Calculated properties

surface obtained by adsorbing 0.8 HBr per nm² on bare a-HfO₂, 1.20 nm² supercell; r2SCAN+rVV10 (remark: from a provisional projection; one patch of a glass that a learned potential made); baseline mean ICOHP per surviving O–Hf back bond, prior to modification, surface O that goes on to bond 1 added H: -6.79 eV; avg. ICOHP (O–Hf back bonds, intact), after modification, surface O bound to 1 added H: -4.24 eV